DFT results

Task: estimate the PBEsol result for Sr2PbSnO6 (P21/c).
Answer: formation enthalpy -2.06 eV/atom

Q: What does PBEsol give for AlRuZr (Cmcm)?
A: The formation enthalpy is -0.61 eV/atom.

Q: What does r2SCAN give for V3BC (Cmcm)?
A: The formation enthalpy is -0.69 eV/atom.

Task: estimate the r²SCAN+rVV10+SOC result for F6InZn (R-3) (remark: doubtful: it includes the strain energy of another functional's geometry).
Answer: formation enthalpy -2.31 eV/atom

Q: What does HSE06 give for Ga5N3S2Se (Pmm2) (remark: doubtful: it includes the strain energy of another functional's geometry)?
A: The formation enthalpy is -0.51 eV/atom.

Q: What does r2SCAN give for CaFeMnSi2 (I-4m2)?
A: The formation enthalpy is -0.40 eV/atom.

Task: estimate the PBEsol result for B4Fe3Mn (Pc).
Answer: formation enthalpy -0.48 eV/atom

Task: estimate the LDA result for ScPd5Zn4 (P4/mmm) (remark: doubtful: it includes the strain energy of another functional's geometry).
Answer: formation enthalpy -0.62 eV/atom

Task: estimate the SOGGA result for NiO4Ta (I4_1md) (remark: doubtful: it includes the strain energy of another functional's geometry).
Answer: formation enthalpy -1.91 eV/atom

Task: estimate the HSE06 result for Pb6S3SeTe2 (C2).
Answer: formation enthalpy -0.50 eV/atom

Q: What does MACE-MPA-0 (machine-learned potential) give for Ca2O2S2Sn (Pbam)?
A: The formation enthalpy is -1.81 eV/atom.

Task: estimate the r2SCAN result for Ta2MoW2CrN6 (C2/m).
Answer: formation enthalpy -0.61 eV/atom

Q: What does PBEsol give for LiNaSSe3V2 (C2/m)?
A: The formation enthalpy is -1.00 eV/atom.

Task: estimate the r2SCAN result for PoTe3Y4 (Pm-3m).
Answer: formation enthalpy -1.43 eV/atom

Q: What does r2SCAN give for BiKSr (P6_3/mmc)?
A: The formation enthalpy is -0.88 eV/atom.

Task: estimate the HSE06 result for Co3FeGa2 (P4/mmm) (remark: doubtful: it includes the strain energy of another functional's geometry).
Answer: formation enthalpy -0.26 eV/atom